Calculated properties

hydroxylated monoclinic ZrO2(-111), with 4.5 bridging OH per nm², surface Zr atom (bonded to 6 O, and to N of the adsorbate; 1.5 Å below the adsorbate-free surface's top heavy atom) beside intact adsorbed SiH(NMe2)3, coverage 0.75 per nm² / HSE06 ΔSCF on r2SCAN+rVV10 geometries (remark: its lab check passed, but had no case like this; its calibration, in a metal, may not carry over; a bond of the surface opens; less sure for a transition metal in a compound) / Zr 3d5/2 binding energy (referenced to the vacuum level of the adsorbate-free surface, calibrated to one measured line): 185.95 eV